Task: estimate the PBEsol result for Cd2SO (P4/mmm, No. 123) (biaxial ε_∥ = +1%, (110) plane).
Answer: density of states within about 0.2 eV of the Fermi level 0.015 states/eV per atom, energy relative to the unstrained cell 1.735 meV/atom and mean in-plane stress, positive in tension 1.658 GPa

Task: estimate the PBEsol result for MnS2 (manganese disulfide) (Fd-3m, No. 227) (in the ferromagnetic phase).
Answer: lattice constant a 9.343 Å, density 3.878 g/cm³ and mean distance to the nearest neighbour 2.301 Å
In the lab, MnS2 (Pa-3) shows a density of 3.463 g/cm³ (specific gravity relative to water).

Task: estimate the PET-MAD-S 1.6 (machine-learned potential) result for Ga4AlBN6 (P3m1).
Answer: volume 10.3 Å³/atom

Task: estimate the r2SCAN result for ordered Ba0.5Sr0.5ZrO3 (Cmcm, No. 63) (+1.6% biaxial strain parallel to (001), zero out-of-plane strain) (remark: doubtful).
Answer: hole mass (harmonic mean over directions) 2.054 m_e

Q: What does TPSS give for the magnesium tin oxide MgSn5O6 (Pm, No. 6)?
A: The electron effective mass is 0.45 m_e.

Task: estimate the r2SCAN result for ordered Al0.25In0.5Ga0.25As (P-42m, No. 111).
Answer: lowest optical phonon at the zone centre (negative if imaginary) 56.10 cm⁻¹

Q: What does PBE give for InAl3O6 (R3) (-1.5% biaxial strain in the (10-10) plane)?
A: The theoretical smallest direct gap is 3.669 eV.

Task: estimate the r2SCAN result for TiAlNb5Ru7 intermetallic (Amm2, No. 38).
Answer: volume 15.3 Å³/atom

Q: What does PBEsol give for TiTaFe2 intermetallic (Fm-3m, No. 225)?
A: The magnetic moment is 0.20 μB/atom.

Task: estimate the PBE result for wurtzite aluminum antimonide (P6_3mc, No. 186) (applied [11-20]–[0001] shear of +3%).
Answer: lowest optical phonon at the zone centre (negative if imaginary) 47.18 cm⁻¹

Q: What does GW (G0W0 from PBE) give for ordered GaTe0.25Se0.75 (P3m1, No. 156) (biaxial ε_∥ = -0.5%, (0001) plane)?
A: The theoretical smallest direct gap is 1.340 eV.

Task: estimate the r2SCAN result for ordered Hf0.25Zr0.5Ti0.25O2 (C222, No. 21) (C222 ordering, 50% unlike pairs).
Answer: volume 13.5 Å³/atom

Q: What does LDA give for the nickel aluminum arsenide Ni2AlAs (Pmn2_1, No. 31)?
A: The theoretical band gap is 0.00 eV.

Q: What does PBEsol give for ordered Mg0.25Zn0.75O (I-42m, No. 121)?
A: The lowest optical phonon at the zone centre (negative if imaginary) is 135.2 cm⁻¹.

Q: What does SevenNet-l3i5 (machine-learned potential) give for Mg7La intermetallic (P4/mmm, No. 123)?
A: The lowest optical phonon at the zone centre (negative if imaginary) is 78.90 cm⁻¹.

Task: estimate the PBEsol result for ordered Sc0.25Al0.75N (P3m1, No. 156) (at 8 GPa).
Answer: hole mass (harmonic mean over directions) 1.261 m_e